DFT results

α-cristobalite SiO2(101) surface with 4.9 single silanols/nm², etch step (*CH2)(*O)2SiF + HF(g) + NH3(g) → (*CH2)(*O)SiF2 + *OH + NH3(g) (HF breaking the Si-O back bond, with NH3 as the proton's relay; CH2 in place of one of the site's O neighbours), 1.63 nm² cell
functional: HSE06-D3(BJ)//r2SCAN+rVV10
remark: r2SCAN+rVV10 missed its lab check on barriers; a better way to the gas may need less; a lower adsorbed state, with the proton already passed, may exist
overall energy barrier (largest increase from any state to a subsequent one, including desorption): 1.75 eV

out-diffusion of hydrogen at the (100) face of rhodium, 1.7 H atoms/nm², from its most stable site 2.15 to 4.3 Å deep to that up to 2.15 Å deep
functional: BEEF-vdW on rescaled rev-vdW-DF2 geometries
overall ΔE‡ (no ZPE correction): 0.41 eV

O-covered Ru(0001) (4.0 O atoms per nm² on the terrace), etch step *RuO + *O → RuO2(g) (the Ru is an adatom, and takes O from the terrace), 1.01 nm² cell
functional: r2SCAN+rVV10
remark: not checked against measurements; a structure isn't fully relaxed; its electronic state is in doubt; the open-shell product is less sure
overall barrier including desorption (largest rise from any state to a later one): 4.70 eV

outward diffusion of H at the stepped Mo(321) surface, 1.8 H atoms/nm², from its most stable site up to 2.15 Å deep to that on the surface
functional: rev-vdW-DF2
overall ΔE‡ (no ZPE correction): 0.11 eV
ZPE correction to the activation energy: -0.05 eV
frequency factor at 300 °C: 1.1e+13 s⁻¹

Cl/Si(001)-(2×1) with rebonded SB-type steps, reaction H2(g) + Cl* → H* + HCl(g) (exchange with a surface group; the two bonds swap partners) at a surface Si atom that is rebonded to a step, 4.73 nm² cell
functional: ωB97M-V//r2SCAN+rVV10
remark: not checked against measurements; includes a rearrangement after desorption
overall energy barrier including desorption (largest rise from any state to a later one): 2.11 eV

fluorinated monoclinic HfO2(-111), with 18.3 F per nm², ligand transfer F* + TiCl4 → Cl* + TiFCl3, which hands Cl to a top Hf atom (originally bonded to 5 F and 3 O), 1.31 nm² cell
functional: HSE06-D3(BJ)//r2SCAN+rVV10
remark: r2SCAN+rVV10 missed its lab check on barriers; a higher saddle may lie on the way; the ligand ends on another atom; the saddle may be that of another motion; the starting site has a lower form; the surface is metastable, as it has a lower form
overall barrier including desorption (largest rise from any state to a later one): 0.83 eV